Calculated properties

According to transition-state theory on r2SCAN+rVV10, the reaction Ru(C6H6)(chd) → C12H13Ru* + H* (by C-H scission; Ru(C6H6)(chd) = (benzene)(1,3-cyclohexadiene)ruthenium) at a full inhibitor layer of acetic acid (bound by AcOH → C2H3O2* + ½ H2; 7.6 per nm²) on bare Ru(0001) (1.57 nm² cell, gas at 10 Pa) (remark: not checked against measurements; from a constrained structure, not a true saddle; the final products' energy is unknown; the inhibitors move aside, over an unknown barrier; with estimated vibrations) has a log10 of the site-normalized net reaction rate in s⁻¹ at 150 °C, with competing channels neglected of -75.5, a log10 of the site-normalized net reaction rate in s⁻¹ at 250 °C, with competing channels neglected of -61.3 and a log10 of the site-normalized net reaction rate in s⁻¹ at 350 °C, with competing channels neglected of -51.6.